Simulation summary

Compound & Symmetry & Theory & Bulk modulus [GPa] \\
\hline
BaGe$_{3}$Zn & I4mm & PET-OMat-S (machine-learned potential) & 49 \\
Hf$_{2}$Sb$_{4}$Ta$_{3}$ & Cm & PET-MAD-S 1.6 (machine-learned potential) & 106 \\